First-principles data

| Compound | Space group | System | Method | Remark | E_form [eV] |
|---|---|---|---|---|---|
| YRhPt2 | P4/mmm | neutral Y interstitial, 32-atom cell, chemical potentials of the pure elements | DFT-HSE06 | doubtful: it includes the strain energy of another functional's geometry | 1.6 |
| Pb6STe5 | P-1 | neutral Cu at an interstitial site, 24-atom cell, chemical potentials of the pure elements | DFT-PBEsol | - | 1.0 |
| Pd15AuIn4 | P4/mmm | neutral Pd vacancy (site 1 of 6), 40-atom cell, from the pure elements | r2SCAN+rVV10 | - | 1.2 |
| Pd14InSb | P4/mmm | neutral vacancy on the Pd sublattice (site 4 of 5), 32-atom cell, chemical potentials of the pure elements | DFT-r2SCAN | - | 1.5 |
| RhPdO2 delafossite | - | neutral vacancy on the Rh sublattice, 28-atom cell, chemical potentials of the pure elements | DFT-HSE06 | doubtful: it includes the strain energy of another functional's geometry | 4.5 |
| ScZr2Au6 | C2/m | neutral Sc-on-Au antisite defect (next to 5 Au, 3 Sc and 2 Zr), 27-atom cell, chemical potentials of the pure elements | DFT-PBEsol | - | 1.0 |
| CaAu2GaGe | P4/nmm | neutral vacancy on the Ge sublattice, 30-atom cell, chemical potentials of the pure elements | r2SCAN+SOC | doubtful: it includes the strain energy of another functional's geometry | 1.2 |
| Sr5Si2As | I4/mcm | neutral vacancy on the Sr sublattice (8-fold site), 32-atom cell, chemical potentials of the pure elements | DFT-r2SCAN | - | 1.3 |
| TaPd6Al | P4/mmm | neutral Ta-on-Al antisite defect, 32-atom cell, chemical potentials of the pure elements | SOGGA11 | - | 1.6 |
| Nb2Ru3Ni3Al4 | P1 | neutral Nb-on-Ru antisite defect (site 1 of 3), 36-atom cell, chemical potentials of the pure elements | PET-OMat-S (machine-learned potential) | - | 1.2 |
| AgF3 | Im-3 | neutral Cu interstitial, 32-atom cell, F-rich | DFT-r2SCAN | doubtful | -3.5 |
| HfTi2N3 | P-1 | neutral Ti vacancy (site 2 of 2), 24-atom cell, from the pure elements | MACE-MPA-0 (machine-learned potential) | - | 3.2 |
| Ta4CoSi | I422 | neutral Ta vacancy, 24-atom cell, from the pure elements | WC | doubtful: it includes the strain energy of another functional's geometry | 4.1 |
| RbBeCl3 | C2/m | neutral H at an interstitial site, 30-atom cell, chemical potentials of the pure elements | DFT-HSE06 | - | 2.5 |
| Hf4PtGa3 | Pmm2 | neutral Ga-on-Pt antisite, 32-atom cell, from the pure elements | DFT-PBEsol | - | 1.0 |
| Ca2Ir4ZnP3 | P-4m2 | neutral vacancy on the Ir sublattice (site 2 of 3), 30-atom cell, chemical potentials of the pure elements | DFT-r2SCAN | - | 1.4 |
| Al5PSb4 | I-4 | neutral Al vacancy (next to 4 Sb), 40-atom cell, from the pure elements | DFT-PBEsol | doubtful | 2.5 |
| Nb2Ni3Si | R-3m | neutral Ni-on-Nb antisite defect, 24-atom cell, chemical potentials of the pure elements | DFT-r2SCAN | - | 0.2 |
| Y3Au2Ag | P4/mmm | neutral vacancy on the Au sublattice, 24-atom cell, chemical potentials of the pure elements | SevenNet-0 (machine-learned potential) | - | 1.8 |
| Cs2TaBr6 | Fm-3m | neutral O at an interstitial site, 36-atom cell, chemical potentials of the pure elements | DFT-PBEsol | - | -2.5 |
| LiTl2FeF6 | Fm-3m | neutral vacancy on the Fe sublattice, 40-atom cell, chemical potentials of the pure elements | DFT-r2SCAN | - | 6.8 |
| Ba2H3I | P-3m1 | neutral vacancy on the I sublattice, 24-atom cell, chemical potentials of the pure elements | DFT-r2SCAN | - | 4.1 |
| NaLiH2S2 | C2 | neutral Na-on-Li antisite defect, 24-atom cell, chemical potentials of the pure elements | MACE-MPA-0 (machine-learned potential) | - | 0.5 |
| Sr3Mg9Zn2 | Immm | neutral vacancy on the Sr sublattice (17-fold site), 42-atom cell, chemical potentials of the pure elements | DFT-HSE06 | doubtful: it includes the strain energy of another functional's geometry | 1.5 |